Simulation summary

LDA run on rhombohedral CuCrSe2 (R3m, No. 160), neutral chromium monovacancy, supercell of 28 atoms finished: mean density of states in a window of roughly ±0.4 eV centred on E_F = 0.342 states/eV per atom, near-E_F spin polarization = 54.62 %, net spin magnetization integrated over the cell = 15.45 μB, maximum site-projected spin moment = 2.525 μB
rVV10 run on La2CuAl7 (P4mm) finished: mean density of states in a window of roughly ±0.4 eV centred on E_F = 0.393 states/eV per atom
r2SCAN run on monoclinic WMoTe4 (P2_1/m, No. 11), neutral molybdenum monovacancy, supercell of 24 atoms finished: mean density of states in a window of roughly ±0.4 eV centred on E_F = 0.398 states/eV per atom
r2SCAN run on monoclinic ZrTa3C4 (P2_1/m, No. 11), neutral tantalum monovacancy (site 2 of 3), supercell of 32 atoms finished: mean density of states in a window of roughly ±0.4 eV centred on E_F = 0.228 states/eV per atom
RPBE run on hexagonal WRu (P-6m2, No. 187), neutral ruthenium monovacancy, supercell of 36 atoms finished: mean density of states in a window of roughly ±0.4 eV centred on E_F = 0.873 states/eV per atom
LDA run on rhombohedral InGaSe3 (R3c, No. 161), substitutional germanium on the gallium site, 25% Ge substitution finished: mean density of states in a window of roughly ±0.4 eV centred on E_F = 0.168 states/eV per atom
PBE run on monoclinic TiV3O8 (Cm, No. 8) finished: mean density of states in a window of roughly ±0.4 eV centred on E_F = 0.386 states/eV per atom, near-E_F spin polarization = 89.24 %, maximum site-projected spin moment = 0.978 μB
PBEsol run on orthorhombic Pt3PdSi2 (C222, No. 21) finished: mean density of states in a window of roughly ±0.4 eV centred on E_F = 0.322 states/eV per atom
r2SCAN run on AgCuAl2 (Pmmm), neutral Al vacancy, 32-atom cell finished: mean density of states in a window of roughly ±0.4 eV centred on E_F = 0.269 states/eV per atom
PBE run on orthorhombic MoN (Amm2, No. 38), (10-10) biaxial strain, ε_∥ = -3% finished: mean density of states in a window of roughly ±0.4 eV centred on E_F = 0.515 states/eV per atom
r2SCAN run on TiTaRe2 (Fm-3m), neutral Ti-on-Ta antisite, 32-atom cell finished: mean density of states in a window of roughly ±0.4 eV centred on E_F = 0.546 states/eV per atom
r²SCAN+D3(BJ) run on trigonal Nb2W2S5Se3 (P3m1, No. 156), neutral niobium-on-tungsten antisite (next to 3 S and 3 Se), supercell of 48 atoms (remark: doubtful: the cell isn't fully relaxed) finished: mean density of states in a window of roughly ±0.4 eV centred on E_F = 0.414 states/eV per atom